Simulation summary

At the HISS level, CdPb2S4Sn (R-3m) shows a cell volume per atom of 24.2 Å³ per atom.
According to r²SCAN, LiO6RuY2 (P2_1/c) has a cell volume per atom of 11.3 Å³ per atom.
At the LDA level, Bi2ClISe2 (P3m1) shows a calculated lowest direct bandgap of 0.936 eV.
At the r²SCAN level, Bi2FeLa6 (P-62m) (cell parameters taken from Y6FeBi2) shows a density of states within about 0.2 eV of the Fermi energy of 1.466 states/eV per atom.
At the HISS level, Se3Y2 (P-3m1) (+1.5% [1-100]/[0001] shear strain) shows a calculated lowest direct bandgap of 2.642 eV, a directional harmonic mean hole mass ⟨1/mh*⟩⁻¹ of 0.301 m0 and a 50th-percentile optical transition energy of 5.612 eV.
At the r2SCAN+rVV10 level, Pb3ZrTiRuO9 (Amm2) (+2.4% biaxial strain in the (100) plane, other dimensions held) shows a calculated energy gap of 0.00 eV.
At the OFR2 level, CsF6Ta (R-3m) shows a calculated energy gap of 6.53 eV.
According to SCAN, CdMnS2 (Cm) ((100) biaxial strain, ε = +1%) has a maximum site-projected spin moment of 4.305 Bohr magnetons.
At the GAM level, C7H10O5 (P1) (remark: doubtful: it includes the strain energy of another functional's geometry) shows a heat of formation of -0.49 eV atom⁻¹.
At the HISS level, C10H24N2NiO6 (C2) (at 1 GPa) shows a maximum site-projected spin moment of 1.762 Bohr magnetons.
According to OFR2, MoPtAl (Cmmm) has a density of states within about 0.2 eV of the Fermi energy of 0.471 states/eV per atom.
According to LDA, Pd5Pt3V4 (C2) has a density of states within about 0.4 eV of the Fermi energy of 0.815 states/eV per atom.
At the TM level, FGeO3PbTl (P-6m2) (at 15 GPa) shows a calculated lowest direct bandgap of 2.285 eV.
According to r²SCAN, Ta7W (Cmmm) (uniaxial [100] strain of -2%) has a density of states within about 0.2 eV of the Fermi energy of 1.134 states/eV per atom, a strain energy of 3.480 meV/atom and a longitudinal stress in uniaxial tension (+) or compression (−) of -3.650 GPa.
At the HSEsol level, Al5As7Ga3P (Pm) (+1.6% strain along the [001] axis, no transverse cell relaxation) shows a calculated lowest direct bandgap of 1.751 eV.
At the HSE06 level, PbAg2GeO4 (I222) (at 16 GPa) (remark: doubtful) shows a calculated energy gap of 2.03 eV.
At the PBEsol level, SrMg3PbN4 (Cm) (+3% uniaxial strain along [001]) shows a me* of 0.13 m0.
According to LAK, AlAsIn2P2 (P3m1) ((0001) biaxial strain, ε = -1.6%) has a directional harmonic mean hole mass ⟨1/mh*⟩⁻¹ of 0.278 m0.
According to r²SCAN, B5N4Sb (Imm2) has a cell volume per atom of 8.1 Å³ per atom.
At the PBEsol level, CaCu2GeS2Te2 (P1) shows a directional harmonic mean hole mass ⟨1/mh*⟩⁻¹ of 0.330 m0.
At the PET-MAD-S 1.6 (machine-learned potential) level, Hg2PoTe (P4/mmm) (+3% strain along the [110] axis, no transverse cell relaxation) shows a strain energy of 4.969 meV/atom and a longitudinal stress in uniaxial tension (+) or compression (−) of 1.618 GPa.
At the r²SCAN level, AlV2 (Fmmm) shows a cell volume per atom of 13.8 Å³ per atom.
At the PBEsol level, Bi2CdPb2 (I4/mmm) shows a density of states within about 0.2 eV of the Fermi energy of 0.400 states/eV per atom.
At the HSE06 level, Cd4SnSe5 (I4/mmm) (+1.5% uniaxial strain along [110]) shows a density of states within about 0.2 eV of the Fermi energy of 0.086 states/eV per atom.
At the HSE06 level, Fe8MnPd3 (Pmmm) shows a density of states within about 0.4 eV of the Fermi energy of 0.352 states/eV per atom, a degree of spin polarisation around EF of -31.52 % and a maximum site-projected spin moment of 4.212 Bohr magnetons.
According to optPBE-vdW, CrS4Ti4 (I4/m) has a calculated energy gap of 0.00 eV.
According to r²SCAN, ordered Sr0.75Ca0.25Se (Pm-3m) has a calculated energy gap of 2.65 eV.
According to SevenNet-l3i5 (machine-learned potential), CoVO4 (P2/c) has a softest optical mode frequency at q = 0 (negative if unstable) of 76.48 1/cm.
According to HSE06, Al6HfSc2Zr3 (C2) (Imm2 site ordering, fraction of unlike pairs = 33%) has a density of states within about 0.4 eV of the Fermi energy of 0.579 states/eV per atom.
At the AM05 level, Fe2S6Te (P4_2/mnm) shows a total magnetic moment per atom of 0.54 μB per atom.
According to SevenNet-l3i5 (machine-learned potential), BiBr2Pb4Sb (Cmmm) has an energy relative to the ordered P2/m structure of 84.73 meV/atom.
At the HSE06+D3(BJ) level, Mo2ReS8Sn (Pmm2) (Pmm2 site ordering, fraction of unlike pairs = 0%) (remark: doubtful: it includes the strain energy of another functional's geometry) shows a configurational energy relative to the ordered Pmm2 structure containing 57% unlike pairs of -92.25 meV/atom.